Calculations on Ru(0001): cyclo[CCHCH(O)CH2CH2CH]* → cyclo[CCCH2CH2CH(O)CH]* + H* with harmonic transition-state theory on RPBE//rev-vdW-DF2 yield a log10 kf(200 °C) in s⁻¹ of 8.2, a log10 kf(300 °C) in s⁻¹ of 9.1, a log10 kf(400 °C) in s⁻¹ of 9.7 and a 300 °C reverse rate constant per site at unit coverages, log10(k/s⁻¹) of 7.0.
Calculations on Zn(C2H5)2F_ads + MoF4_ads → Mo(C2H5)F4_ads + Zn(C2H5)F_ads over Mo(110) with harmonic transition-state theory on r2SCAN+rVV10//rev-vdW-DF2 (remark: the same calculation in rev-vdW-DF2 missed its lab check on barriers; a bond is so stretched that an adsorbate may be little more than its pieces; the barrier may be far too high, as the path may not begin at the reactant's lowest pose; only an estimate, as no saddle converged) yield a log10 of the forward reaction rate per site in s⁻¹ at unit coverages and 200 °C of -0.1, a log10 of the forward reaction rate per site in s⁻¹ at unit coverages and 300 °C of 2.0 and a log10 of the forward reaction rate per site in s⁻¹ at unit coverages and 400 °C of 3.5.
Calculations on the reaction SiH4* → SiH3* + H* on Rh(111) precovered with 7.0 Cl per nm² (1.01 nm² cell) with harmonic transition-state theory on optB88-vdW//rev-vdW-DF2 (remark: the same calculation in rev-vdW-DF2 missed its lab check on clean surfaces' barriers; an adsorbed state may be short-lived; it may split as it lands) yield a log10 kf(200 °C) in s⁻¹ of 12.7, a log10 kf(300 °C) in s⁻¹ of 12.7 and a log10 kf(400 °C) in s⁻¹ of 12.7.
With harmonic transition-state theory on RPBE//rev-vdW-DF2, we obtain for Al(N(CH3)2)2Cl* → Al(N(CH3)2)2* + Cl* on the Al/Ni-terminated NiAl(110) surface (remark: the saddle has no imaginary mode on a rigid slab) a log10 kf(200 °C) in s⁻¹ of 6.0, a log10 kf(300 °C) in s⁻¹ of 7.5, a log10 kf(400 °C) in s⁻¹ of 8.5, a 300 °C reverse rate constant per site at unit coverages, log10(k/s⁻¹) of 13.1 and a base-10 logarithm of the reactive sticking coefficient at 300 °C of -3.9.
With harmonic transition-state theory on r2SCAN+rVV10//rev-vdW-DF2, we obtain for CHOH* dissociation to HCO* + H* at the (211) surface of iridium (remark: the same calculation in rev-vdW-DF2 missed its lab check on barriers) a log10 kf(200 °C) in s⁻¹ of 7.3, a log10 kf(300 °C) in s⁻¹ of 8.3, a log10 kf(400 °C) in s⁻¹ of 9.1 and a 300 °C reverse rate constant per site at unit coverages, log10(k/s⁻¹) of 1.4.
Calculations on the reaction SiHOCH3* → CH3O* + SiH* on Si-terminated HfSi(210) (axes b < c < a) with harmonic transition-state theory on optB88-vdW//rev-vdW-DF2 (remark: the same calculation in rev-vdW-DF2 missed its lab check on barriers) yield a log10 kf(200 °C) in s⁻¹ of 9.2, a log10 kf(300 °C) in s⁻¹ of 10.0, a log10 kf(400 °C) in s⁻¹ of 10.5 and a 300 °C reverse rate constant per site at unit coverages, log10(k/s⁻¹) of 9.4.
With harmonic transition-state theory on optB88-vdW//rev-vdW-DF2, we obtain for the reaction SiI2CH3* → SiICH3* + I* on Si-terminated NbSi2(10-12) (remark: the same calculation in rev-vdW-DF2 missed its lab check on barriers) a log10 kf(200 °C) in s⁻¹ of 11.6, a log10 kf(300 °C) in s⁻¹ of 11.8, a log10 kf(400 °C) in s⁻¹ of 11.9 and a 300 °C reverse rate constant per site at unit coverages, log10(k/s⁻¹) of 7.8.
With harmonic transition-state theory on optB88-vdW//rev-vdW-DF2, we obtain for the elementary step *SiHF → *SiH + *F on tetragonal-phase MoSi2(110) with mixed Mo/Si termination (remark: the same calculation in rev-vdW-DF2 missed its lab check on barriers) a log10 kf(200 °C) in s⁻¹ of 4.7, a log10 kf(300 °C) in s⁻¹ of 6.2, a log10 kf(400 °C) in s⁻¹ of 7.2 and a 300 °C reverse rate constant per site at unit coverages, log10(k/s⁻¹) of 7.7.
With harmonic transition-state theory on optB88-vdW//rev-vdW-DF2, we obtain for CHCHCHCHCHCH* dissociation to 2 CHCHCH* on Cu(111) (remark: the same calculation in rev-vdW-DF2 missed its lab check on barriers) a log10 kf(200 °C) in s⁻¹ of -3.6, a log10 kf(300 °C) in s⁻¹ of -0.7, a log10 kf(400 °C) in s⁻¹ of 1.4 and a 300 °C reverse rate constant per site at unit coverages, log10(k/s⁻¹) of 9.2.
Calculations on the reaction Al(CH3)2Cl2* + TaCl4* → Ta(CH3)Cl4* + Al(CH3)Cl2* on Al-terminated Al3Ta(110) with harmonic transition-state theory on RPBE//rev-vdW-DF2 (remark: the program warned about an electronic state; the saddle is only one stage's, and another may be higher; DFT didn't follow the whole path; further bonds break past the saddle) yield a log10 of the forward reaction rate per site in s⁻¹ at unit coverages and 200 °C of -15.8, a log10 of the forward reaction rate per site in s⁻¹ at unit coverages and 300 °C of -11.1 and a log10 of the forward reaction rate per site in s⁻¹ at unit coverages and 400 °C of -7.8.
Calculations on the reaction Al(CH2CHCH2)(CH3)* → Al(CH3)* + CH2CHCH2* on Al/Ir-terminated IrAl(110) with harmonic transition-state theory on optB88-vdW//rev-vdW-DF2 (remark: the same calculation in rev-vdW-DF2 missed its lab check on barriers) yield a log10 kf(200 °C) in s⁻¹ of 10.1, a log10 kf(300 °C) in s⁻¹ of 10.5, a log10 kf(400 °C) in s⁻¹ of 10.9 and a 300 °C reverse rate constant per site at unit coverages, log10(k/s⁻¹) of 5.3.
Calculations on HN(CH3)2(ads) → N(CH3)2(ads) + H(ads) on Si-terminated IrSi(011) (axes b < a < c) with harmonic transition-state theory on RPBE//rev-vdW-DF2 yield a log10 kf(200 °C) in s⁻¹ of 6.3, a log10 kf(300 °C) in s⁻¹ of 7.5, a log10 kf(400 °C) in s⁻¹ of 8.3, a 300 °C reverse rate constant per site at unit coverages, log10(k/s⁻¹) of 6.8 and a base-10 logarithm of the reactive sticking coefficient at 300 °C of -2.5.
Calculations on the elementary step Al(N(CH3)2)2Cl* → Al(N(CH3)2)2* + Cl* over the Al-terminated (110) surface of γ-TiAl with harmonic transition-state theory on optB88-vdW//rev-vdW-DF2 (remark: the same calculation in rev-vdW-DF2 missed its lab check on barriers) yield a log10 kf(200 °C) in s⁻¹ of 8.6, a log10 kf(300 °C) in s⁻¹ of 9.3, a log10 kf(400 °C) in s⁻¹ of 9.9, a 300 °C reverse rate constant per site at unit coverages, log10(k/s⁻¹) of 11.5 and a base-10 logarithm of the reactive sticking coefficient at 300 °C of 0.0.
Calculations on the reaction Ta(N(CH3)2)5* → Ta(CH3NCH2)(N(CH3)2)4* + H* on N-terminated ε-TaN(10-11) with harmonic transition-state theory on optB88-vdW//rev-vdW-DF2 (remark: the same calculation in rev-vdW-DF2 missed its lab check on barriers) yield a log10 kf(200 °C) in s⁻¹ of 9.9, a log10 kf(300 °C) in s⁻¹ of 10.4, a log10 kf(400 °C) in s⁻¹ of 10.8, a 300 °C reverse rate constant per site at unit coverages, log10(k/s⁻¹) of -2.5 and a base-10 logarithm of the reactive sticking coefficient at 300 °C of 0.0.
Calculations on the dissociation of adsorbed cyclo[C(CH3)(SiCl)CHCHCHCH] into adsorbed MeCp and SiCl on the Si-terminated (011) surface of PtSi (lattice parameters b < a < c) with harmonic transition-state theory on r2SCAN+rVV10//rev-vdW-DF2 (remark: the same calculation in rev-vdW-DF2 missed its lab check on barriers; the surface itself rearranges; no saddle, as the path falls straight to the products) yield a log10 kf(200 °C) in s⁻¹ of 4.7, a log10 kf(300 °C) in s⁻¹ of 6.4 and a log10 kf(400 °C) in s⁻¹ of 7.6.
Calculations on the elementary step CH3CH(CH2)CH3* + * → CH3C(CH2)CH3* + H* on θ-CuAl2(001) with Al termination with harmonic transition-state theory on rev-vdW-DF2 (remark: this method missed its lab check on barriers) yield a log10 kf(200 °C) in s⁻¹ of 4.7, a log10 kf(300 °C) in s⁻¹ of 6.2, a log10 kf(400 °C) in s⁻¹ of 7.2 and a 300 °C reverse rate constant per site at unit coverages, log10(k/s⁻¹) of 7.7.
Calculations on ligand dissociation (Al(CH3CH(CH2)CH3)3F* → Al(CH3CH(CH2)CH3)2F* + CH3CH(CH2)CH3*) on the Al/Rh termination of RhAl(110) with harmonic transition-state theory on rev-vdW-DF2 (remark: this method missed its lab check on barriers) yield a log10 kf(200 °C) in s⁻¹ of 5.7, a log10 kf(300 °C) in s⁻¹ of 7.1, a log10 kf(400 °C) in s⁻¹ of 8.0 and a 300 °C reverse rate constant per site at unit coverages, log10(k/s⁻¹) of 0.5.
With harmonic transition-state theory on RPBE//rev-vdW-DF2, we obtain for SiBr2I2* → SiBrI2* + Br* on Si-terminated TiSi(210) (b < c < a) (remark: an adsorbate has partly split; an earlier saddle may be higher; it probably has a faster way to split; the saddle is mainly another motion than the bond's breaking) a log10 kf(200 °C) in s⁻¹ of 11.7, a log10 kf(300 °C) in s⁻¹ of 11.8 and a log10 kf(400 °C) in s⁻¹ of 11.9.
With harmonic transition-state theory on r2SCAN+rVV10//rev-vdW-DF2, we obtain for Hf(NH2)Cl* → Hf(NH)Cl* + H* on Hf/N-terminated HfN(100) (remark: the same calculation in rev-vdW-DF2 missed its lab check on barriers; the program warned about an electronic state; the barrier may be too low, as DFT didn't follow the whole path) a log10 kf(200 °C) in s⁻¹ of 5.6, a log10 kf(300 °C) in s⁻¹ of 6.9, a log10 kf(400 °C) in s⁻¹ of 7.8 and a 300 °C reverse rate constant per site at unit coverages, log10(k/s⁻¹) of 0.6.
With harmonic transition-state theory on r2SCAN+rVV10//rev-vdW-DF2, we obtain for the reaction Al(CH3CH(CH2)CH3)(N(CH3)2)* → Al(N(CH3)2)* + CH3CH(CH2)CH3* on Al/Sc-terminated Al3Sc(111) (remark: the same calculation in rev-vdW-DF2 missed its lab check on barriers; the barrier may be too low, as DFT didn't follow the whole path) a log10 kf(200 °C) in s⁻¹ of -3.2, a log10 kf(300 °C) in s⁻¹ of -0.5, a log10 kf(400 °C) in s⁻¹ of 1.5 and a 300 °C reverse rate constant per site at unit coverages, log10(k/s⁻¹) of 3.2.
With harmonic transition-state theory on optB88-vdW//rev-vdW-DF2, we obtain for the elementary step CH2C(CH2)NH2* + * → CH2C(CH2)NH* + H* on NiSi2(111) with Si termination (remark: the same calculation in rev-vdW-DF2 missed its lab check on barriers) a log10 kf(200 °C) in s⁻¹ of 6.5, a log10 kf(300 °C) in s⁻¹ of 7.6, a log10 kf(400 °C) in s⁻¹ of 8.4 and a 300 °C reverse rate constant per site at unit coverages, log10(k/s⁻¹) of 4.1.
With harmonic transition-state theory on r2SCAN+rVV10//rev-vdW-DF2, we obtain for NH2* → NH* + H* on Al/Co-terminated CoAl(110) (remark: the same calculation in rev-vdW-DF2 missed its lab check on barriers; the slab's lower magnetic state isn't used) a log10 kf(200 °C) in s⁻¹ of 9.2, a log10 kf(300 °C) in s⁻¹ of 9.9, a log10 kf(400 °C) in s⁻¹ of 10.4 and a 300 °C reverse rate constant per site at unit coverages, log10(k/s⁻¹) of 2.9.
Calculations on CH2NH2* → CH2NH* + H* on N/Ti-terminated TiN(100) with harmonic transition-state theory on RPBE//rev-vdW-DF2 yield a log10 kf(200 °C) in s⁻¹ of -0.5, a log10 kf(300 °C) in s⁻¹ of 1.7, a log10 kf(400 °C) in s⁻¹ of 3.2 and a 300 °C reverse rate constant per site at unit coverages, log10(k/s⁻¹) of 5.3.
With harmonic transition-state theory on r2SCAN+rVV10//rev-vdW-DF2, we obtain for the dissociation of adsorbed AlH2(N(CH3)2) into adsorbed AlH2 and adsorbed N(CH3)2 on Al-terminated RuAl(100) (remark: the same calculation in rev-vdW-DF2 missed its lab check on barriers) a log10 kf(200 °C) in s⁻¹ of -1.5, a log10 kf(300 °C) in s⁻¹ of 1.1, a log10 kf(400 °C) in s⁻¹ of 2.8, a 300 °C reverse rate constant per site at unit coverages, log10(k/s⁻¹) of 9.4 and a base-10 logarithm of the reactive sticking coefficient at 300 °C of 0.0.
Calculations on the reaction Ti(N(CH3)2)2(Cp)* → Ti(N(CH3)2)2* + (Cp)* on Si-terminated C54-TiSi2(111) with harmonic transition-state theory on optB88-vdW//rev-vdW-DF2 (remark: the same calculation in rev-vdW-DF2 missed its lab check on barriers; the barrier may be too low, as DFT didn't follow the whole path; DFT didn't follow the whole path) yield a log10 kf(200 °C) in s⁻¹ of 1.1, a log10 kf(300 °C) in s⁻¹ of 3.4 and a log10 kf(400 °C) in s⁻¹ of 5.0.
Calculations on the reaction CH3C(O)CHC(CH2)O* → CH2C(O)CHC(CH2)O* + H* on Pt(111) with harmonic transition-state theory on r2SCAN+rVV10//rev-vdW-DF2 (remark: the same calculation in rev-vdW-DF2 missed its lab check on barriers) yield a log10 kf(200 °C) in s⁻¹ of 5.9, a log10 kf(300 °C) in s⁻¹ of 7.0, a log10 kf(400 °C) in s⁻¹ of 7.8 and a 300 °C reverse rate constant per site at unit coverages, log10(k/s⁻¹) of 4.4.
Calculations on the surface reaction CH2(a) → CH(a) + H(a) on the Si termination of CoSi2(111) in the presence of 16.1 preadsorbed Si atoms per nm² (1.12 nm² cell) with harmonic transition-state theory on RPBE//rev-vdW-DF2 yield a log10 kf(200 °C) in s⁻¹ of -3.9, a log10 kf(300 °C) in s⁻¹ of -0.9, a log10 kf(400 °C) in s⁻¹ of 1.3 and a 300 °C reverse rate constant per site at unit coverages, log10(k/s⁻¹) of 4.6.
With harmonic transition-state theory on r2SCAN+rVV10//rev-vdW-DF2, we obtain for CH3C(CH3)N* dissociation to CH3C(CH2)N* + H* at the (110) surface of tungsten (remark: the same calculation in rev-vdW-DF2 missed its lab check on barriers) a log10 kf(200 °C) in s⁻¹ of 7.8, a log10 kf(300 °C) in s⁻¹ of 8.7, a log10 kf(400 °C) in s⁻¹ of 9.3 and a 300 °C reverse rate constant per site at unit coverages, log10(k/s⁻¹) of 0.3.
Calculations on iodine transfer from adsorbed SiI3N(C(CH3)(NCH3))(CH3) to the Ni-terminated δ-Ni2Si(100) surface (b < a < c cell) leaving adsorbed SiI2N(C(CH3)(NCH3))(CH3) with harmonic transition-state theory on rev-vdW-DF2 (remark: this method missed its lab check on barriers; a lower, chelated state may have been missed) yield a log10 kf(200 °C) in s⁻¹ of 11.0, a log10 kf(300 °C) in s⁻¹ of 11.3 and a log10 kf(400 °C) in s⁻¹ of 11.5.
With harmonic transition-state theory on RPBE//rev-vdW-DF2, we obtain for the conversion of adsorbed MoO(NH)Cl2 to adsorbed MoO(HCl)NCl on Mo/N-terminated β-Mo2N(001) a log10 kf(200 °C) in s⁻¹ of -7.3, a log10 kf(300 °C) in s⁻¹ of -3.5 and a log10 kf(400 °C) in s⁻¹ of -0.9.
Calculations on the reaction CH3C(O)NC* + O* → CH2C(O)NC* + OH* on the Ni(111) surface with harmonic transition-state theory on rev-vdW-DF2 (remark: this method missed its lab check on barriers) yield a log10 of the forward reaction rate per site in s⁻¹ at unit coverages and 200 °C of 0.4, a log10 of the forward reaction rate per site in s⁻¹ at unit coverages and 300 °C of 2.4, a log10 of the forward reaction rate per site in s⁻¹ at unit coverages and 400 °C of 3.9 and a 300 °C reverse rate constant per site at unit coverages, log10(k/s⁻¹) of 10.9.
With harmonic transition-state theory on r2SCAN+rVV10//rev-vdW-DF2, we obtain for WOI2* → WOI* + I* on the Si-terminated tetragonal WSi2(112) surface (remark: the same calculation in rev-vdW-DF2 missed its lab check on barriers; the surface itself rearranges; no saddle, as the path falls straight to the products) a log10 kf(200 °C) in s⁻¹ of 13.0, a log10 kf(300 °C) in s⁻¹ of 13.1 and a log10 kf(400 °C) in s⁻¹ of 13.1.